* Y5TeSe5 (P-1): DFT-r2SCAN a 5.831 angstrom, b 7.116 angstrom, c-axis length 8.241 angstrom
* rosiaite-type manganese antimonate, (11-20) slab, 7.8 Å slab: LDA+U (remark: doubtful: it includes the strain energy of another functional's geometry) surface energy 1.63 J/m²
* Sr2Ba4O5N (C2), small pair separation: DFT-PBEsol (remark: doubtful: the cell, or its vacuum, may be too small for this result) pair binding energy (negative = bound) -0.196 eV
* Y2Se2Te (Immm): DFT-PBEsol bulk modulus K 41 GPa
* Ga2Pd5Ba (Immm), (100) slab, 9.9 Å slab: DFT-PBEsol density of states within about 0.2 eV of the Fermi energy 0.320 states/eV per atom
* CrCoS2Br2 (P2_1/m), freestanding sheet, 1-layer slab: r²SCAN+rVV10 magnetic moment per atom 0.50 Bohr magnetons per atom
* CuNi2Co4 (P3m1): DFT (LDA) density of states within about 0.4 eV of the Fermi energy 1.127 states/eV per atom, spin polarization near the Fermi level -44.18 %, maximum local spin moment 1.572 μ_B
* Al13Co4 (Pnnm), mercury at the aluminum position (Hg(Al)) (site 8 of 15), 1 out of 78: SOGGA11 (remark: doubtful: it includes the strain energy of another functional's geometry) substitutional energy 0.76 eV
* Sc6NiZn5 (Cmmm), neutral Sc vacancy (next to 1 Ni, 6 Sc and 7 Zn), 36-atom cell: vdW-DF density of states within about 0.4 eV of the Fermi energy 0.817 states/eV per atom
* Pd2LaBaSb2 (P-3m1): r²SCAN+SOC (remark: doubtful) density of states within about 0.4 eV of the Fermi energy 0.407 states/eV per atom
* Au2VNb2 (I4/mmm), neutral niobium antisite on the gold site (Nb(Au)), 25 atoms per supercell, pure elements as reference: DFT-PBEsol formation energy 1.03 eV
* Rh6Mn2B (Fm-3m): DFT-PBEsol (remark: without LO-TO splitting) highest-frequency Γ mode without LO–TO splitting 672 cm⁻¹
* HfCu2Ba2S5 (C2/m), neutral copper vacancy defect (v(Cu)), 30 atoms per supercell, pure elements as reference: MACE-MPA-0 (machine-learned potential) formation energy 0.58 eV
* W5NbTa2 (P-4m2), scandium at the niobium position (Sc(Nb)), 1 out of 4: DFT-r2SCAN density of states within about 0.4 eV of the Fermi energy 0.618 states/eV per atom
* HfTiV2Se8, neutral Se vacancy (next to 2 Hf and 1 V) in a sheet, 36-atom cell, from the pure elements: PET-OMat-S (machine-learned potential) formation energy 1.54 eV
* beryllium selenide (P-3m1): HSE06+D3 elastic constant C44 3.26 GPa, νH 0.255
* Hg3SSe2 (Cmc21), (100) surface, 19.2 Å film: LAK calculated minimum direct band gap 0.502 eV
* Ba2KO6I (R-3), neutral oxygen vacancy defect (v(O)), 30 atoms per supercell, pure elements as reference: r²SCAN+rVV10 (remark: doubtful: it includes the strain energy of another functional's geometry) formation energy 2.86 eV
* SnAg2Se3 (Imm2), (010) slab, 18.9 Å slab: DFT-r2SCAN density of states within about 0.2 eV of the Fermi energy 0.047 states/eV per atom
* MnCaBaTe3 (Cmcm), neutral calcium antisite on the barium site (Ca(Ba)), 36 atoms per supercell, pure elements as reference: PET-OMat-S (machine-learned potential) (remark: not the ground state) formation energy 0.89 eV
* Al2La8Ge (C2/m): PET-OMAD-S (machine-learned potential) (remark: without LO-TO splitting) highest-frequency Γ mode without LO–TO splitting 219 cm⁻¹
* RbAgInCl6 (C2), (100) surface, 10.4 Å film: DFT-r2SCAN work function Φ 6.59 eV
* uranium diarsenide (Pnma), (010) slab, 5.7 Å slab: DFT-PBEsol density of states within about 0.2 eV of the Fermi energy 1.985 states/eV per atom, spin polarization near the Fermi level 97.14 %, maximum local spin moment 1.424 μ_B
* Al7Ti (C2/m), neutral aluminum vacancy defect (v(Al)) (site 2 of 4), 32 atoms per supercell: DFT-HSE06 density of states within about 0.4 eV of the Fermi energy 0.397 states/eV per atom
* Ir4TiLa2Ge3 (C222), manganese at the iridium position (Mn(Ir)) (site 1 of 3), 1 out of 12: r²SCAN+rVV10 density of states within about 0.4 eV of the Fermi energy 0.660 states/eV per atom, spin polarization near the Fermi level -2.42 %, cell spin magnetic moment 2.757 μ_B, maximum local spin moment 3.412 μ_B
* Sn2Ge2BSi7 (Cm), dopants far apart: DFT (LDA) (remark: doubtful: the reference from which the result counts may be unsound) pair binding energy (negative = bound) -0.125 eV
* BiScS2 (C2/c), (010) slab, 3.6 Å slab: AM05 (remark: doubtful: it includes the strain energy of another functional's geometry) surface energy 0.55 J/m²
* AlWO4 (I4_1/a): rSCAN density of states within about 0.4 eV of the Fermi energy 0.452 states/eV per atom
* Hf2Si, (100) film, about 10 Å thick, with Nb for the outermost Hf: DFT (LDA) calculated bandgap energy 0.00 eV
* YbCsCl3 (R-3m), rubidium at the cesium position (Rb(Cs)), 1 out of 7: DFT-PBEsol substitutional energy 0.28 eV
* LaAuAgGe2 (I-4m2), (100) surface, 8.7 Å film: DFT-HSE06 (remark: doubtful: it includes the strain energy of another functional's geometry) surface energy 1.18 J/m²
* KNaHgTe2 (I-4m2), neutral Te-on-Hg antisite, 25-atom cell: DFT-r2SCAN average outward displacement of the defect's nearest neighbors 0.036 angstrom, maximum atomic displacement in the host lattice 0.788 angstrom